First-principles data

| compound | space group | case | method | remark | result |
|---|---|---|---|---|---|
| hydrogenated amorphous silicon carbonitride (a-SiCN:H, 21 at.% H, Si46N32C26H28 cell) | - | one HCl molecule | PBE0-D3(BJ) on r2SCAN+rVV10 geometries | not checked against measurements; the glass is a bond-switching model; for the intact gas, which may also react with the glass; may be too low, as a cell with no path isn't counted; in some cells counted from a lower form of the glass | barrier to diffusion (highest point of the easiest path through the glass, relative to the lowest site, median from one cell) 1.41 eV |
| surface-bound SiCl3CH3 on (210)-oriented TiSi (silicon termination, axial lengths b < c < a) | - | - | RPBE//rev-vdW-DF2 | the same calculation in rev-vdW-DF2 missed its lab check | adsorption energy (negative values indicate binding) 0.18 eV; formation energy with CH4(g), SiH4(g), HCl(g) and H2(g) as reference species -1.78 eV |
| diamond cubic Si | Fd-3m | interstitial Ar, neutral, 1e20 defects/cm³ | HSE06 (partly with r2SCAN force constants) + T-matrix and Boltzmann transport | the same calculation in r2SCAN missed its lab check | lattice thermal conductivity at 300 K with defect scattering from force-constant changes only (defect mass neglected) 116 W/m-K |
| OH* on Al/Ir-terminated IrAl(110) | - | slab cell with a surface area of 1.02 nm² | rev-vdW-DF2 | the surface itself rearranges | work function at a coverage of 11.7 per nm² 3.32 eV; adsorbate Bader charge, averaged over the adlayer, at 11.7 adsorbates/nm² -0.79 e; work function at a coverage of 13.7 per nm² 4.05 eV; adsorbate Bader charge, averaged over the adlayer, at 13.7 adsorbates/nm² -0.80 e; work function at a coverage of 15.6 per nm² 4.26 eV; adsorbate Bader charge, averaged over the adlayer, at 15.6 adsorbates/nm² -0.80 e |
| amorphous SiO2 film surface with an areal OH density of 4.1/nm² | - | tris(dimethylamino)silane adsorbed on a full inhibitor layer of (dimethylamino)trimethylsilane (bound by SiMe3(NMe2) + H* → SiC3H9* + C2H7N; 2.8 per nm²), in-plane cell area 1.45 nm² | optB88-vdW//r2SCAN+rVV10 | not checked against measurements; one patch of a glass that a learned potential made; the slab has a lower form | energy of molecular adsorption, with negative values meaning bound -0.85 eV |
| dissociative attachment process e + CH3CF3 → H⁻ + CF3CH2 in the gas phase | - | parent molecule: 1,1,1-trifluoroethane | ωB97M-V//ωB97X-D3(BJ) | not checked against measurements | E_th (thermochemical, 0 K) 3.73 eV |
| Nb3Al | Pm-3n | off-center Cl on Nb's site | DFT-r2SCAN | the lattice has imaginary phonons in one or more functionals; may depend on the cell's size | relaxation volume V_rel calculated with a supercell of 216 lattice sites 2.4 Å3; shortest defect–Al distance 2.57 angstrom; displacement of the Cl defect atom from its site center 0.78 angstrom; Bader charge on the Cl point-defect atom -0.99 e |
| substitutional C on one Al site 4.0 Å below the Al-terminated Al3Ti(110) surface | - | C does not stay on-site when relaxed | BEEF-vdW on rescaled rev-vdW-DF2 geometries | the same calculation in rev-vdW-DF2 missed its lab check on pure metals | C-on-Al formation energy E_form (chemical potentials: gas-phase CH4 − 2 H2 for C, elemental solid for Al) 3.41 eV |
| amorphous In-Ga-Zn oxide (In:Ga:Zn = 3:1:1) | - | O atom (bonded to 4 In; 3.12 Å from the defect) at an O vacancy holding two H (charge +2; as one H on metal and a hydroxyl; the missing O was bonded to 1 In and 3 Zn; nearest metals In at 2.0 Å, Zn at 2.1 Å, Zn at 2.3 Å, Zn at 2.8 Å and Zn at 3.1 Å) | DFT-r2SCAN | such values missed their lab check; a learned potential made the glass | ¹⁷O quadrupole coupling C_Q (eQV_zz/h) -2.55 MHz; electric-field-gradient (EFG) asymmetry η 0.89 |
| NiAl | Pm-3m | in biaxial tension in (100), equal strains in the plane, free along its normal | DFT-r2SCAN | - | average in-plane true stress at 0.8% biaxial strain 1.56 GPa; average in-plane true stress at 2% biaxial strain 4.02 GPa; average in-plane true stress at 4% biaxial strain 7.99 GPa; average in-plane true stress at 6% biaxial strain 11.9 GPa |
| the gas-phase insertion Si2H6 + SiH2 → Si3H8 | - | - | PBE0-D3(BJ) on a saddle from the learned potential OrbMol-v2 | not checked against measurements; DFT didn't confirm this saddle | electronic energy of the singlet transition state relative to the separated reactants -89.3 kJ mol⁻¹ |
| amorphous In-Ga mixed oxide with a molar In-to-Ga ratio of 1:1 | - | O atom (bonded to 3 In and 1 Ga at 1.82 to 2.41 Å), non-defective cell, melt-quench realization 3 | DFT-r2SCAN | such values missed their lab check; a learned potential made the glass; the sign means little, as η is near 1 | ¹⁷O quadrupole coupling C_Q (eQV_zz/h) -2.43 MHz; electric-field-gradient (EFG) asymmetry η 0.94 |
| amorphous In-Ga-Zn oxide (In:Ga:Zn = 10:1:1) | - | 13 O atoms (those within 4 Å of the defect) at an O vacancy holding one H (charge +1; as H on metal; the missing O was bonded to 3 In; nearest metals In at 1.9 Å, In at 2.2 Å, In at 2.8 Å, In at 3.3 Å and In at 3.6 Å) | DFT-r2SCAN | not checked against measurements; a learned potential made the glass; without the cell's charged background, about 0.2 eV higher per unit of positive charge | average O 1s XPS binding-energy shift (initial-state approximation, referenced to the same atoms without the defect) 0.17 eV |
| Mo(110) (clean surface) | - | reaction [O]* + MoO2Cl2 → Cl* + [O]MoO2Cl* at a full inhibitor layer of CF3COOH (bound by CF3COOH → C2OF3* + O* + ½ H2; 3.9 per nm²), in-plane cell area 1.54 nm² | rev-vdW-DF2//r2SCAN+rVV10 | not checked against measurements | ΔE, separated reactants → adsorbed products -0.34 eV; net reaction energy with reactants and products at infinite separation 3.54 eV |
| hydroxylated monoclinic HfO2(-111) surface (2.3 terminal OH/nm², 2.3 bridging OH/nm²) | - | C atom (bonded to 2 H and 2 C; one of 2 alike) of intact adsorbed BuNH2, surface coverage 0.76 nm⁻² | PBEsol ΔSCF on r2SCAN+rVV10 geometries | its lab check passed, but had no case like this | binding energy E_b of the carbon 1s level with respect to the vacuum level of the surface without adsorbates (calibrated to one measured line) 290.20 eV |
| SiO2 film on the Si(001) substrate in model 2 | - | O atom (bonded to 2 Si at 1.62 to 1.64 Å with an angle of 142°; 3.5 Å from the defect's centre; 1.4 Å into the amorphous SiO2 from the interface) at a Si dangling bond (backed by three Si, a model of the Pb1 centre) (charge +1; 1.4 Å into the Si from the interface) in a stack | r2SCAN ΔSCF on HSE06 geometries | atoms' shifts narrowly missed their lab check; one small model of the interface | O 1s XPS peak shift toward higher binding energy from the average position inside the amorphous SiO2 before the defect is introduced 0.08 eV |